Simulation summary

InTi2N [No. 166], (11-20) slab, d_slab = 4.6 Å | r2SCAN | mean nearest-neighbour distance 2.226 Å | film thickness (nucleus to nucleus) 3.371 Å | minimum interatomic distance 1.933 Å
Ba6O5F [No. 12], (010) slab, d_slab = 11.6 Å | r2SCAN | mean nearest-neighbour distance 2.541 Å | film thickness (nucleus to nucleus) 10.26 Å | minimum interatomic distance 2.449 Å
PdLaGeN [No. 129], (100) slab, d_slab = 5.9 Å | r2SCAN | mean nearest-neighbour distance 2.128 Å | film thickness (nucleus to nucleus) 4.440 Å | minimum interatomic distance 1.865 Å
La2PTe [No. 160], (11-20) slab, d_slab = 4.2 Å | r2SCAN | mean nearest-neighbour distance 2.855 Å | film thickness (nucleus to nucleus) 2.988 Å | minimum interatomic distance 2.737 Å
MnPd2Ga [I4/mmm], (100) surface, 7.9 Å film | r2SCAN | mean nearest-neighbour distance 2.625 Å | film thickness (nucleus to nucleus) 6.238 Å | minimum interatomic distance 2.579 Å
SnSr2O2S2 [No. 12], (010) slab, d_slab = 9.5 Å | HSE06 | mean nearest-neighbour distance 2.254 Å | film thickness (nucleus to nucleus) 8.456 Å | minimum interatomic distance 1.924 Å
AuAsTe [No. 12], (100) slab, d_slab = 11.8 Å | r2SCAN | mean nearest-neighbour distance 2.586 Å | film thickness (nucleus to nucleus) 9.341 Å | minimum interatomic distance 2.526 Å
AlGaNP [No. 26], (110) slab, d_slab = 9.1 Å | HSE06 | mean nearest-neighbour distance 1.971 Å | film thickness (nucleus to nucleus) 7.904 Å | minimum interatomic distance 1.765 Å
Al2Ga2N3P [No. 160], (11-20) slab, d_slab = 6.5 Å | r2SCAN | mean nearest-neighbour distance 1.908 Å | film thickness (nucleus to nucleus) 6.436 Å | minimum interatomic distance 1.804 Å
Ga4Mn2Sc [No. 139], (101) slab, d_slab = 4.0 Å | r2SCAN | mean nearest-neighbour distance 2.573 Å | film thickness (nucleus to nucleus) 2.449 Å | minimum interatomic distance 2.468 Å
InZrSb2 [No. 38], (010) slab, d_slab = 7.9 Å | r2SCAN | mean nearest-neighbour distance 2.926 Å | film thickness (nucleus to nucleus) 6.664 Å | minimum interatomic distance 2.866 Å
weissbergite (TlSbS2) [P-1], (100) surface, 8.6 Å film | HSE06 | mean nearest-neighbour distance 2.563 Å | film thickness (nucleus to nucleus) 6.843 Å | minimum interatomic distance 2.328 Å
Pt6Cr2B [No. 225], (111) slab, d_slab = 9.2 Å | PBEsol | mean nearest-neighbour distance 2.223 Å | film thickness (nucleus to nucleus) 6.965 Å | minimum interatomic distance 2.050 Å
ordered Hf0.6Ti0.4N [No. 139], (001) slab, d_slab = 11.0 Å | r2SCAN | mean nearest-neighbour distance 2.156 Å | film thickness (nucleus to nucleus) 8.946 Å | minimum interatomic distance 2.082 Å
In3BiSb2Te9 [No. 8], 2D form, 2-layer-thick film | r2SCAN+D3(BJ) | mean nearest-neighbour distance 2.952 Å | thickness between the outermost atoms 17.57 Å | avg. interlayer spacing 10.29 Å
Ga2GeS [No. 122], (110) slab, d_slab = 7.9 Å | r2SCAN | mean nearest-neighbour distance 2.393 Å | film thickness (nucleus to nucleus) 6.910 Å | minimum interatomic distance 2.360 Å